a (001)-oriented AgAl surface (Fd-3m, No. 227) (d_slab = 6.0 Å) was studied in DFT (r2SCAN), where its average nearest-neighbor distance equals 2.819 Å, its separation of the film's two opposite outermost atomic planes equals 4.065 Å and its closest atom–atom distance equals 2.801 Å.